crystal; system; functional; remark; segregation energy from an interstitial site in bulk CoSi (negative if bound) (most stable site) [eV]
interstitial B at the coincidence interface of B20 CoSi(001) with Ru(0001); one solute atom per 0.96 nm², matched at 5:15 surface cells, rotated by 11.6°, Ru strained by 2.5% and -1.4%; RPBE; "not checked against measurements; an idealized interface, with no sites tried inside the Ru; the interface was relaxed in a higher electronic state"; -2.57